Simulation summary

Within r2SCAN+U, CsZnVP6O18 in P1, no. 1 is found to have a computed Eg of 1.8 eV. Within r2SCAN, NiCu2Al3 in Cmmm, no. 65 is found to have a computed Eg of 0.0 eV. Within HSE06, Ba4ScPu3O12 in Im-3m is found to have a computed Eg of 0.0 eV. Within HSE06, Cs3Nb5O14 in P31m is found to have a computed Eg of 5.2 eV. CsYP2Se5S2 in C2, no. 5 was studied in HSE06, where its computed Eg equals 2.4 eV. Within HSE06, Cs2KPa3S8 in Cm, no. 8 is found to have a computed Eg of 0.8 eV. Cd3MnS4 in P-43m was studied in HSE06, where its computed Eg equals 2.3 eV. SrEuF4 in P4/mmm, no. 123 was studied in HSE06, where its computed Eg equals 2.6 eV. Within r2SCAN, RuRh6Ga in P4/mmm, no. 123 is found to have a computed Eg of 0.0 eV. Tl3PaF8 in Pm-3m, no. 221 was studied in HSE06, where its computed Eg equals 4.4 eV. KSrMnCl5 in C2/c, no. 15 was studied in HSE06, where its computed Eg equals 5.6 eV. cesium tetrabromomercurate(II) in Pnma, no. 62 was studied in r2SCAN+rVV10, where its computed Eg equals 2.8 eV. Within HSE06, Cs5AcO4 in C2/m, no. 12 is found to have a computed Eg of 2.2 eV. Within HSE06, Cs3CdGe2Br9 in P-3m1, no. 164 is found to have a computed Eg of 1.9 eV. Li3InF6 in P21/c, no. 14 was studied in HSE06, where its computed Eg equals 7.7 eV. Within r2SCAN+U, titanium monoxide in P1, no. 1 is found to have a computed Eg of 0.3 eV. Within HSE06, TiTeSe4 in P2/m, no. 10 is found to have a computed Eg of 0.5 eV. ordered Mg0.75Cd0.25O in Pmn21, no. 31 was studied in HSE06, where its computed Eg equals 3.7 eV. Cs2CeSnS4 in P2/m was studied in r2SCAN+rVV10, where its computed Eg equals 0.3 eV. Within HSE06, C2H12Fe2N2O10P2 in P21/c, no. 14 is found to have a computed Eg of 3.8 eV. ZnB12H12 in P-1 was studied in HSE06, where its computed Eg equals 5.6 eV. Within HSE06, RbGdO2 in R-3m, no. 166 is found to have a computed Eg of 5.0 eV. Within HSE06, CsOsWO6 in Imma, no. 74 is found to have a computed Eg of 1.8 eV. Rb8Rh3O8 in C2/m, no. 12 was studied in HSE06, where its computed Eg equals 0.0 eV.